Simulation summary

Q: What does r2SCAN+rVV10 shifted to the HSE06 gap give for C12H12CoN10O2 (space group Aea2)?
A: The direct-transition absorption onset at α = 1 × 10⁴ cm⁻¹ is 3.93 eV, the calculated onset energy in excess of the band gap Eg is 0.06 eV, the direct-transition absorption onset at α = 10 × 10⁴ cm⁻¹ is 4.76 eV, the α_dir(589 nm) is 0.00 per μm and the limiting efficiency of a 0.5-micrometre-thick solar cell based on the direct absorption spectrum is 0.1 %.

Task: estimate the r2SCAN shifted to the HSE06 gap result for GdMoN3 (space group C2/c).
Answer: direct-transition absorption onset at α = 1 × 10⁴ cm⁻¹ 3.20 eV, calculated onset energy in excess of the band gap Eg 0.26 eV, direct-transition absorption onset at α = 10 × 10⁴ cm⁻¹ 3.32 eV, α_dir(589 nm) 0.00 per μm and limiting efficiency of a 0.5-micrometre-thick solar cell based on the direct absorption spectrum 2.6 %

Q: What does r2SCAN shifted to the HSE06 gap give for Cs3ReH8 (space group I-42m)?
A: The direct-transition absorption onset at α = 1 × 10⁴ cm⁻¹ is 3.13 eV, the calculated onset energy in excess of the band gap Eg is 0.20 eV, the direct-transition absorption onset at α = 10 × 10⁴ cm⁻¹ is 3.33 eV, the α_dir(589 nm) is 0.00 per μm and the limiting efficiency of a 0.5-micrometre-thick solar cell based on the direct absorption spectrum is 3.3 %.

Q: What does r2SCAN+rVV10 shifted to the HSE06 gap give for C13H11ClO3S (space group P-1)?
A: The direct-transition absorption onset at α = 1 × 10⁴ cm⁻¹ is 4.64 eV, the calculated onset energy in excess of the band gap Eg is 0.16 eV, the direct-transition absorption onset at α = 10 × 10⁴ cm⁻¹ is 5.11 eV, the α_dir(589 nm) is 0.00 per μm and the limiting efficiency of a 0.5-micrometre-thick solar cell based on the direct absorption spectrum is 0.0 %.

Q: What does r2SCAN+U shifted to the HSE06 gap give for tetragonal CeNbO4?
A: The direct-transition absorption onset at α = 1 × 10⁴ cm⁻¹ is 3.37 eV, the calculated onset energy in excess of the band gap Eg is 0.13 eV, the direct-transition absorption onset at α = 10 × 10⁴ cm⁻¹ is 6.47 eV, the α_dir(589 nm) is 0.00 per μm and the limiting efficiency of a 0.5-micrometre-thick solar cell based on the direct absorption spectrum is 1.5 %.

Task: estimate the r2SCAN shifted to the HSE06 gap result for Na3WO3F3 (space group R3).
Answer: direct-transition absorption onset at α = 1 × 10⁴ cm⁻¹ 6.38 eV, calculated onset energy in excess of the band gap Eg 0.17 eV, direct-transition absorption onset at α = 10 × 10⁴ cm⁻¹ 6.42 eV, α_dir(589 nm) 0.00 per μm and limiting efficiency of a 0.5-micrometre-thick solar cell based on the direct absorption spectrum 0.0 %

Task: estimate the r2SCAN+rVV10 shifted to the HSE06 gap result for CH5N7O3 (space group C2/c).
Answer: direct-transition absorption onset at α = 1 × 10⁴ cm⁻¹ 5.30 eV, calculated onset energy in excess of the band gap Eg 0.16 eV, direct-transition absorption onset at α = 10 × 10⁴ cm⁻¹ 5.61 eV, α_dir(589 nm) 0.00 per μm and limiting efficiency of a 0.5-micrometre-thick solar cell based on the direct absorption spectrum 0.0 %

Task: estimate the r2SCAN+rVV10 shifted to the HSE06 gap result for C9H12CuN2O7 (space group P-1).
Answer: direct-transition absorption onset at α = 1 × 10⁴ cm⁻¹ 4.23 eV, calculated onset energy in excess of the band gap Eg 0.03 eV, direct-transition absorption onset at α = 10 × 10⁴ cm⁻¹ 5.69 eV, α_dir(589 nm) 0.00 per μm and limiting efficiency of a 0.5-micrometre-thick solar cell based on the direct absorption spectrum 0.0 %